First-principles data

Within r2SCAN+rVV10, hexagonal Y₆PtTe₂ (P-62m) is found to have a mean Bader basin volume (Y) of 20.9 Å³, a mean Bader basin volume (Pt) of 37.3 Å³ and a mean Bader basin volume (Te) of 39.7 Å³.
Within r2SCAN+rVV10, monoclinic SrIn₃Bi₃ (P2₁/m) is found to have a mean Bader basin volume (Sr) of 21.8 Å³, a mean Bader basin volume (In) of 28.1 Å³ and a mean Bader basin volume (Bi) of 37.5 Å³.
Within DFT (r2SCAN), tetragonal RhPd₆Ag (P4/mmm) is found to have a mean Bader basin volume (Rh) of 14.8 Å³, a mean Bader basin volume (Pd) of 15.2 Å³ and a mean Bader basin volume (Ag) of 15.0 Å³.
LaAuAl5 (P4/mmm) was studied in DFT (r2SCAN), where its mean Bader basin volume (La) equals 21.7 Å³, its mean Bader basin volume (Au) equals 38.0 Å³ and its mean Bader basin volume (Al) equals 16.2 Å³.
Within DFT (r2SCAN), tetragonal Pd₈In₂Se (P4/mmm) is found to have a mean Bader basin volume (Pd) of 16.7 Å³, a mean Bader basin volume (In) of 14.6 Å³ and a mean Bader basin volume (Se) of 16.3 Å³.
monoclinic Sc₂Br₂Cl (C2/m) was studied in r2SCAN+rVV10, where its mean Bader basin volume (Sc) equals 15.8 Å³, its mean Bader basin volume (Br) equals 36.9 Å³ and its mean Bader basin volume (Cl) equals 27.9 Å³.
Sc6PtZn5 (Cmmm) was studied in DFT (r2SCAN), where its mean Bader basin volume (Sc) equals 11.8 Å³, its mean Bader basin volume (Pt) equals 30.7 Å³ and its mean Bader basin volume (Zn) equals 23.5 Å³.
monoclinic Y₅AsSe₅ (C2/m) was studied in r2SCAN+rVV10, where its mean Bader basin volume (Y) equals 15.5 Å³, its mean Bader basin volume (As) equals 33.0 Å³ and its mean Bader basin volume (Se) equals 34.4 Å³.
Sr2MnRh2 (Immm) was studied in DFT (r2SCAN), where its mean Bader basin volume (Sr) equals 19.6 Å³, its mean Bader basin volume (Mn) equals 19.3 Å³ and its mean Bader basin volume (Rh) equals 28.5 Å³.
cubic Ca₂Ta₂O₆F (Fd-3m) was studied in DFT (r2SCAN), where its mean Bader basin volume (Ca) equals 11.5 Å³, its mean Bader basin volume (Ta) equals 9.9 Å³, its mean Bader basin volume (O) equals 13.6 Å³ and its mean Bader basin volume (F) equals 13.6 Å³.
La3CuSiSe7 (P63) was studied in r2SCAN+rVV10, where its mean Bader basin volume (La) equals 21.6 Å³, its mean Bader basin volume (Cu) equals 14.6 Å³, its mean Bader basin volume (Si) equals 7.9 Å³ and its mean Bader basin volume (Se) equals 30.8 Å³.
Ti4PN2 (Cmcm) was studied in DFT (r2SCAN), where its mean Bader basin volume (Ti) equals 9.6 Å³, its mean Bader basin volume (P) equals 20.6 Å³ and its mean Bader basin volume (N) equals 11.7 Å³.
trigonal NiNF (P-3m1) was studied in r2SCAN+rVV10, where its mean Bader basin volume (Ni) equals 8.4 Å³, its mean Bader basin volume (N) equals 8.7 Å³ and its mean Bader basin volume (F) equals 12.2 Å³.
Within DFT (r2SCAN), tetragonal La₃CuAg₂ (P4/mmm) is found to have a mean Bader basin volume (La) of 24.7 Å³, a mean Bader basin volume (Cu) of 25.3 Å³ and a mean Bader basin volume (Ag) of 30.0 Å³.
orthorhombic YInSi (Cmcm) was studied in DFT (r2SCAN), where its mean Bader basin volume (Y) equals 16.8 Å³, its mean Bader basin volume (In) equals 28.2 Å³ and its mean Bader basin volume (Si) equals 23.3 Å³.
Within r2SCAN+rVV10, PbLu2Te4 (P2/m) is found to have a mean Bader basin volume (Pb) of 26.5 Å³, a mean Bader basin volume (Lu) of 15.9 Å³ and a mean Bader basin volume (Te) of 44.7 Å³.
Within DFT (r2SCAN), cubic MnRuIrSn (F-43m) is found to have a mean Bader basin volume (Mn) of 10.2 Å³, a mean Bader basin volume (Ru) of 16.9 Å³, a mean Bader basin volume (Ir) of 19.8 Å³ and a mean Bader basin volume (Sn) of 14.2 Å³.
Within r2SCAN+U, monoclinic CsRb₂CeCl₆ (P2₁/c) is found to have a mean Bader basin volume (Cs) of 39.1 Å³, a mean Bader basin volume (Rb) of 29.7 Å³, a mean Bader basin volume (Ce) of 20.1 Å³ and a mean Bader basin volume (Cl) of 38.5 Å³.
Ta11Nb (Cmmm) was studied in DFT (r2SCAN), where its mean Bader basin volume (Ta) equals 18.2 Å³ and its mean Bader basin volume (Nb) equals 16.9 Å³.
Within DFT (r2SCAN), orthorhombic YNiGa₃Al (Cmcm) is found to have a mean Bader basin volume (Y) of 15.5 Å³, a mean Bader basin volume (Ni) of 16.7 Å³, a mean Bader basin volume (Ga) of 18.3 Å³ and a mean Bader basin volume (Al) of 13.4 Å³.
Within DFT (r2SCAN), tetragonal MgAs₂ (I4₁22) is found to have a mean Bader basin volume (Mg) of 7.6 Å³ and a mean Bader basin volume (As) of 32.5 Å³.
Within DFT (r2SCAN), trogtalite (cobalt diselenide) is found to have a mean Bader basin volume (Co) of 11.1 Å³ and a mean Bader basin volume (Se) of 20.0 Å³.
Within DFT (r2SCAN), Nb5W4Fe (P4/mmm) is found to have a mean Bader basin volume (Nb) of 14.5 Å³, a mean Bader basin volume (W) of 19.2 Å³ and a mean Bader basin volume (Fe) of 15.2 Å³.
monoclinic Rb₂HgTcCl₆ (C2/m) was studied in r2SCAN+rVV10, where its mean Bader basin volume (Rb) equals 27.3 Å³, its mean Bader basin volume (Hg) equals 45.6 Å³, its mean Bader basin volume (Tc) equals 12.3 Å³ and its mean Bader basin volume (Cl) equals 30.1 Å³.